First-principles data

PET-OMAD-S (machine-learned potential) run on Hg2Cd5S4Se3 (space group R3m) finished: ΔH_f = -0.48 eV/atom
DFT-PBEsol run on CaCo2As2 (space group I4/mmm) finished: ΔH_f = -0.65 eV/atom
r2SCAN+rVV10 run on Al2Li3La (space group P6/mmm) (remark: doubtful: it includes the strain energy of another functional's geometry) finished: ΔH_f = -0.10 eV/atom
OFR2 run on GeSi2 (space group Cmcm) (remark: doubtful: it includes the strain energy of another functional's geometry) finished: ΔH_f = 0.51 eV/atom
PET-OMat-S (machine-learned potential) run on Bi4Ag2Mg2Sr3 (space group P-3m1) finished: ΔH_f = -0.57 eV/atom
SCAN run on CdK2Si (space group Cmcm) (remark: doubtful: it includes the strain energy of another functional's geometry) finished: ΔH_f = -0.08 eV/atom
PET-OMat-S (machine-learned potential) run on Pt2Si3 (space group P6_3/mmc) finished: ΔH_f = -0.54 eV/atom
rVV10 run on Sb4SSeTe4 (space group Cm) finished: ΔH_f = -0.16 eV/atom
DFT-r2SCAN run on RuMnNb4 (space group Pmma) finished: ΔH_f = -0.09 eV/atom
DFT-HSE06 run on Zn4Hg2SSe5 (space group Cm) finished: ΔH_f = -0.67 eV/atom
PBEsol+D3 run on CsSbN2 (space group Fd-3m) finished: ΔH_f = 0.25 eV/atom
DFT-r2SCAN run on WZnCa2O6 (space group I4/m) finished: ΔH_f = -2.69 eV/atom
DFT-HSE06 run on VIn3O7 (space group R3m) finished: ΔH_f = -1.91 eV/atom
DFT (LDA) run on Ba3Ga2Ge2 (space group Immm) finished: ΔH_f = -0.63 eV/atom
DFT-PBEsol run on Zn2Hg3Se2Te3 (space group Imm2) finished: ΔH_f = -0.29 eV/atom
MACE-MPA-0+D3(BJ) (machine-learned potential) run on C18H10Cl2O2S2 (space group P-1) finished: ΔH_f = -0.23 eV/atom